First-principles data

Ca4Cu2Ag5 (space group No. 10) by r2SCAN meta-GGA => formation enthalpy -0.2 eV per atom
AgCoO2 (space group P63/mmc) by r2SCAN+U => formation enthalpy -0.9 eV per atom
Rb3Pu(AsO4)2 (space group C2/m) by r2SCAN meta-GGA => formation enthalpy -2.1 eV per atom
TiMoF6 (space group C2/m) by r2SCAN+U => formation enthalpy -3.2 eV per atom
SrGaBi2 (space group P4/mmm) by r2SCAN+rVV10 => formation enthalpy -0.4 eV per atom
V5Cr3 (space group P4/mmm) by r2SCAN meta-GGA => formation enthalpy 0.0 eV per atom
ScCo4Sn2Ge4 (space group No. 121) by r2SCAN meta-GGA => formation enthalpy -0.2 eV per atom
GaAm2SbO7 (space group No. 74) by r2SCAN meta-GGA => formation enthalpy -2.5 eV per atom
Zr2Rh5Sb (space group No. 55) by r2SCAN meta-GGA => formation enthalpy -0.9 eV per atom
AgMnBr4 (space group No. 12) by r2SCAN+U+rVV10 => formation enthalpy -0.8 eV per atom
PbAtBr2 (space group C2/m) by r2SCAN+rVV10 => formation enthalpy -0.7 eV per atom
Cs3Ce3ThTe8 (space group No. 166) by r2SCAN+rVV10 => formation enthalpy -1.6 eV per atom